Simulation summary

baddeleyite-type hafnium(IV) oxide, In_Hf–V_O complex, charge +2, spin 1/2, on the O site with 3 Hf at a mean 2.08 Å, about C1 symmetry, nucleus: Hf with 7 O at 2.04 to 2.26 Å, 4.56 Å from the atom with the most spin / r2SCAN on HSE06 geometries (remark: the isotropic part lacks core polarization) / isotropic ¹⁷⁷Hf hyperfine coupling a: 1.77 MHz / axial ¹⁷⁷Hf hyperfine coupling b (A∥ = a + 2b): 1.63 MHz
HfZrO4 [Pc], Al on Hf's site, polar orthorhombic phase, Hf and Zr in alternate (001) planes, charge 0, spin 1/2, about C1 symmetry, nucleus: Hf with 7 O at 2.04 to 2.27 Å, 3.73 Å from the atom with the most spin / HSE (remark: a lower, rearranged state exists; the isotropic part lacks core polarization) / isotropic ¹⁷⁷Hf hyperfine coupling a: -3.89 MHz / axial ¹⁷⁷Hf hyperfine coupling b (A∥ = a + 2b): 0.12 MHz